Computed values

PBEsol run on Sr2Au2Al intermetallic (C2/m), V_Al^{0} defect, supercell size: 30 atoms finished: density of states within about 0.4 eV of the Fermi level = 0.615 states/eV per atom
LDA run on HfZrZn4 (F-43m), Ti substituting for Hf, 1 in 4 finished: density of states within about 0.4 eV of the Fermi level = 0.851 states/eV per atom, spin polarisation near the Fermi level = -1.79 %, net spin moment of the cell = 4.282 μB, largest spin moment on one atom = 1.285 μB
r2SCAN+rVV10 run on antiperovskite ZnFe3C, Au_Zn defect, sublattice concentration 1/8 finished: density of states within about 0.4 eV of the Fermi level = 0.772 states/eV per atom, spin polarisation near the Fermi level = -55.59 %, largest spin moment on one atom = 2.493 μB
vdW-DF3-opt2 run on TiCuAl5 intermetallic (R3m) finished: density of states within about 0.4 eV of the Fermi level = 0.582 states/eV per atom
r2SCAN run on Ni2In3 intermetallic (P-3m1), Sc_Ni defect, 5.56% Sc substitution finished: density of states within about 0.4 eV of the Fermi level = 0.337 states/eV per atom
PBEsol run on HgInAu4Ag2Mg4 (P2/m) finished: density of states within about 0.4 eV of the Fermi level = 0.252 states/eV per atom, highest zone-centre vibration of the computed cell = 260.6 cm⁻¹, energy of mixing from Mg4Ag6InHg and Mg4Au6InHg in the P2/m structure = -32.07 meV/atom
r2SCAN+SOC run on barium lithium copper arsenide BaLiCuAs2 (P4/nmm) finished: density of states within about 0.4 eV of the Fermi level = 0.379 states/eV per atom
optB86b-vdW run on FeB-type TiSi (Pnma), Mg substituting for Si, 12.5% Mg finished: density of states within about 0.4 eV of the Fermi level = 0.565 states/eV per atom
HSE06 run on Cr (chromium) (Im-3m), Cu_Cr defect, sublattice concentration 1/32 finished: density of states within about 0.4 eV of the Fermi level = 0.446 states/eV per atom
N12 run on uranium scandium sulfide UScS3 (Cmcm) finished: density of states within about 0.4 eV of the Fermi level = 0.936 states/eV per atom, spin polarisation near the Fermi level = 80.29 %, largest spin moment on one atom = 2.408 μB
MS1 run on hafnium zirconium titanium nitride Hf3Zr2TiN6 (P-3m1) finished: density of states within about 0.4 eV of the Fermi level = 0.315 states/eV per atom
r2SCAN run on magnesium lanthanum rhodium germanide MgLaRhGe2 (I-4m2) finished: density of states within about 0.4 eV of the Fermi level = 0.488 states/eV per atom
r2SCAN run on Nb4Ru8Li3In (Pm-3m) finished: density of states within about 0.4 eV of the Fermi level = 0.781 states/eV per atom, energy of mixing from NbRu2Li and NbRu2In in the Fm-3m structure = 31.17 meV/atom
HSE06 run on Fe2RhAu (P4/mmm), Cu substituting for Au, 1 in 8 (remark: doubtful: the cells may be in different spin or electronic states, so their differences needn't come from the stated change) finished: density of states within about 0.4 eV of the Fermi level = 0.335 states/eV per atom, spin polarisation near the Fermi level = -52.41 %, net spin moment of the cell = 60.93 μB, largest spin moment on one atom = 3.577 μB
LDA run on face-centered cubic zirconium, B_i^{0} defect, supercell size: 27 atoms finished: density of states within about 0.4 eV of the Fermi level = 1.394 states/eV per atom
r2SCAN run on orthorhombic CuSrO2, Lu_Sr defect, sublattice concentration 1/8 finished: density of states within about 0.4 eV of the Fermi level = 0.213 states/eV per atom
PBEsol run on zirconium telluride Zr5Te6 (P-3m1), K_Zr defect (site 1 of 4), sublattice concentration 1/15 finished: density of states within about 0.4 eV of the Fermi level = 0.687 states/eV per atom
LDA run on Sc4CSeS2 (I4/mmm) finished: density of states within about 0.4 eV of the Fermi level = 0.337 states/eV per atom
HISS run on ordered Hf0.5Zr0.5As0.5P0.5 (P63mc), Ti_Zr defect, sublattice concentration 1/8 finished: density of states within about 0.4 eV of the Fermi level = 0.211 states/eV per atom
PBEsol run on barium silver copper antimonide BaAgCuSb2 (P4/nmm), V_Sb^{0} defect (5-fold site), supercell size: 30 atoms finished: density of states within about 0.4 eV of the Fermi level = 0.356 states/eV per atom
LDA run on Ni2AuSn4 intermetallic (R-3m) finished: density of states within about 0.4 eV of the Fermi level = 0.390 states/eV per atom
PBEsol run on RhPt2 intermetallic (I4/mmm), Ni_Rh defect, sublattice concentration 1/9 finished: density of states within about 0.4 eV of the Fermi level = 1.557 states/eV per atom, spin polarisation near the Fermi level = -3.56 %
BEEF-vdW run on V3W3Mo intermetallic (P-1), Ti_Mo defect, sublattice concentration 1/4 finished: density of states within about 0.4 eV of the Fermi level = 0.898 states/eV per atom
r2SCAN+D3(BJ)+SOC run on lanthanum gold aluminum germanide La2Au3Al4Ge (P-4m2), Ge_i^{0} defect, supercell size: 30 atoms finished: density of states within about 0.4 eV of the Fermi level = 0.294 states/eV per atom
r2SCAN run on ordered LaPd2As1.5P0.5 (P-4m2), V_Pd^{0} defect (site 2 of 3), supercell size: 40 atoms finished: density of states within about 0.4 eV of the Fermi level = 0.376 states/eV per atom
r2SCAN run on Ti2NbIn (Fm-3m), Zr substituting for Ti, 1 in 16 finished: density of states within about 0.4 eV of the Fermi level = 0.923 states/eV per atom
r2SCAN+rVV10 run on ordered Ge1.5Si3.5C (Cm), V_Si^{0} defect (site 4 of 7), supercell size: 36 atoms finished: density of states within about 0.4 eV of the Fermi level = 0.163 states/eV per atom
vdW-DF3-opt2 run on Nb4Ta3CN6 (I4mm), O_N defect (site 3 of 6), 16.7% O substitution finished: density of states within about 0.4 eV of the Fermi level = 0.417 states/eV per atom
r2SCAN+D3(BJ)+SOC run on Y5Ga2Sn (Fmmm), neutral Y vacancy (14-fold site), 32-atom cell finished: density of states within about 0.4 eV of the Fermi level = 0.797 states/eV per atom
r2SCAN+rVV10 run on RuCo3CuAl3 intermetallic (P4mm), Ru_Al^{0} defect (next to 8 Al, 4 Co, 1 Cu and 1 Ru), supercell size: 32 atoms finished: density of states within about 0.4 eV of the Fermi level = 0.559 states/eV per atom, spin polarisation near the Fermi level = -44.37 %, net spin moment of the cell = 19.86 μB, largest spin moment on one atom = 1.982 μB
HSE12s run on Ni4Ag3In3 intermetallic (P-3m1), In_Ag^{0} defect (11-fold site), supercell size: 30 atoms finished: density of states within about 0.4 eV of the Fermi level = 0.370 states/eV per atom
PBEsol run on Sc2IrAl (Fm-3m), Hf substituting for Sc, 1 in 16 finished: density of states within about 0.4 eV of the Fermi level = 0.444 states/eV per atom